hybrid DFT (HSE06) run on InAu₂Sb (R3̄m), +1.6% axial strain in the [11̄00] direction finished: N(E) within ~0.2 eV of EF = 0.389 states/eV per atom, average electron speed at the Fermi level = 12.15 10⁵ m/s, strain energy per atom = -0.254 meV per atom, tension-positive uniaxial stress = -0.054 GPa
DFT (PBEsol) run on Mg₂PtAg (P4/mmm) finished: N(E) within ~0.2 eV of EF = 0.333 states/eV per atom, average electron speed at the Fermi level = 8.138 10⁵ m/s, G_VRH = 31.84 GPa, Young's modulus E in the Hill approximation = 85.76 GPa, elastic stiffness coefficient c11 = 121.2 GPa, elastic stiffness coefficient c12 = 75.13 GPa
hybrid DFT (HSE06) run on WP2 (Cmc21), -1% biaxial strain in the (001) plane finished: N(E) within ~0.2 eV of EF = 0.129 states/eV per atom, strain energy per atom = 4.184 meV per atom, mean in-plane normal stress in the tension-positive convention = -4.640 GPa
WC run on Ta₂CuAl₅ (P4/mmm), fixed Mo₂CuAl₅ cell finished: N(E) within ~0.2 eV of EF = 0.556 states/eV per atom
DFT (LDA) run on Nb₃S₅Se (P3m1) finished: N(E) within ~0.2 eV of EF = 0.940 states/eV per atom
DFT (LDA) run on Fe₃Al₂Sn (P3̄m1) finished: N(E) within ~0.2 eV of EF = 1.063 states/eV per atom, spin polarisation in the vicinity of the Fermi level = -38.55 %, highest spin moment of any atom = 0.357 μB
WC run on Ta₇Mo (Cmmm), biaxially strained by -2.4% in the (010) plane finished: N(E) within ~0.2 eV of EF = 1.189 states/eV per atom
OFR2 run on TaMo₄N₅ (Amm2) finished: N(E) within ~0.2 eV of EF = 0.490 states/eV per atom
WC run on TaPd (P4/mmm) finished: N(E) within ~0.2 eV of EF = 0.759 states/eV per atom, average electron speed at the Fermi level = 5.319 10⁵ m/s, isotropically averaged Drude plasma energy = 6.451 eV, ωp (basal plane) = 6.470 eV, c-axis Drude plasma frequency = 6.412 eV, direction-averaged ρλ = 7.394 10⁻¹⁶ Ω m²
vdW-DF3-opt1 run on MoP₂ (molybdenum diphosphide) (Cmc2₁), under biaxial strain of +2% in the (100) plane, other dimensions fixed finished: N(E) within ~0.2 eV of EF = 0.171 states/eV per atom, strain energy per atom = 16.00 meV per atom, mean in-plane normal stress in the tension-positive convention = 8.329 GPa
hybrid DFT (HSE06) run on Gd₂BiO₂ (I4/mmm), biaxially strained by -1% in the (001) plane finished: N(E) within ~0.2 eV of EF = 0.104 states/eV per atom, spin polarisation in the vicinity of the Fermi level = -1.44 %, highest spin moment of any atom = 6.929 μB, strain energy per atom = 2.395 meV per atom, mean in-plane normal stress in the tension-positive convention = -1.871 GPa
MS-B86bl run on Sr₆CuN (C2/m), fixed Sr₆AuN cell finished: N(E) within ~0.2 eV of EF = 0.744 states/eV per atom
DFT (r2SCAN) run on ZrAu5Sb (P4/mmm), on the lattice of ZrPt5Sb finished: N(E) within ~0.2 eV of EF = 0.459 states/eV per atom
AM05 run on VIr₂Zn (P4/mmm), P = 4 GPa finished: N(E) within ~0.2 eV of EF = 0.737 states/eV per atom, average electron speed at the Fermi level = 5.127 10⁵ m/s
rVV10 run on MgCuPtAl (F4̄3m) finished: N(E) within ~0.2 eV of EF = 0.299 states/eV per atom, average electron speed at the Fermi level = 10.59 10⁵ m/s
DFT (PBEsol) run on NiHfN2 (I41/amd) (remark: not the ground state; doubtful) finished: N(E) within ~0.2 eV of EF = 0.426 states/eV per atom, G_VRH = 88.27 GPa, Young's modulus E in the Hill approximation = 238.3 GPa, elastic stiffness coefficient c11 = 456.7 GPa, elastic stiffness coefficient c12 = 150.2 GPa, elastic stiffness coefficient c13 = 184.8 GPa